Calculated properties

When a shorted Zn0.67Mg0.33O thin-film capacitor (wurtzite structure, (0001) orientation) with MoN(0001) electrodes terminated by molybdenum (N = 8 cation planes, zigzag-chain ordering of the minority cation, MoN (NiAs type) strained to the film, monodomain) is calculated with r2SCAN+rVV10 (remark: not checked against measurements; an interface reacted; carriers spilled into the film in r2SCAN+rVV10, so barriers and fields reflect a pinned band edge, not the interface), the out-of-plane polarization at the film center normalized to the bulk value is 99 %.

When a shorted capacitor of wurtzite ZnO (0001) between Hf-ended HfN(111) electrodes (8 cation planes thick, rock-salt HfN strained to fit the film, single domain) is calculated with r2SCAN+rVV10 (remark: not checked against measurements; an interface reacted; a band edge is near the Fermi level in r2SCAN+rVV10, so carriers may spill into the film), the out-of-plane polarization at the film center normalized to the bulk value is 100 %.

When the W/o-ZrO2/W stack in short circuit ((001)-oriented Pca2_1 film, (110)-oriented metal) (8 cation planes thick, bcc W strained to fit the film, abrupt single-domain model, polarization counted from cubic fluorite, with 1 O removed for each outermost cation at its top interface, polarized toward the top interface) is calculated with r2SCAN+rVV10 (remark: not checked against measurements), the out-of-plane polarization at the film center normalized to the bulk value is 75 %.

We ran r2SCAN+rVV10 on a short-circuited SrRuO3/PbTiO3/SrRuO3 (001) capacitor with a tetragonal P4mm film and RuO2-terminated electrodes (17 cation monolayers, PbO terminal planes, cubic perovskite SrRuO3 electrodes strained in-plane to the film, atomically sharp single-domain model, top-interface terminal cations all replaced by Ca, polarization directed away from the top interface) (remark: not checked against measurements; a band edge is near the Fermi level in r2SCAN+rVV10, so carriers may spill into the film) and found that its out-of-plane polarization at the film center normalized to the bulk value is 68 %.